| compound | symmetry | system | functional | remark | result |
|---|---|---|---|---|---|
| barium aluminum oxide (BaAl4O7) | Pnma | F_{O}, 4c position, (x, y, z) = (0.34, 0.25, 0.71), growth chemical potentials minimizing the defect's E_form | r²SCAN with HSE06 band edges | further charges may be stable | formation energy in the +1 charge state with the Fermi level at the valence band maximum -3.65 eV; formation energy in the -1 charge state with the Fermi level at the valence band maximum 7.05 eV |
| strontium tin sulfide (Sr2SnS4) | Ama2 | H_{i} | r²SCAN+rVV10 with HSE06 band edges | - | charge-state transition level (+/-) referenced to the VBM 2.44 eV; charge-state transition level (+/-) under the CBM 1.17 eV |
| ScMn2 | Cmcm | (110) surface, ending in Sc2Mn over 2 Mn | r²SCAN | - | azimuthally averaged tensile surface stress 0.1 N/m |
| α-quartz silicon(IV) oxide | - | (As_{Si}–Al_{Si}) defect complex | r²SCAN | - | association energy ((Al_{Si}–As_{Si})^{+} from Al_{Si}^{0} + As_{Si}^{+}, positive means attraction) 0.48 eV; association energy ((Al_{Si}–As_{Si})^{0} from Al_{Si}^{-} + As_{Si}^{+}, positive means attraction) 1.33 eV; association energy ((Al_{Si}–As_{Si})^{2-} from Al_{Si}^{-} + As_{Si}^{-}, positive means attraction) -0.91 eV |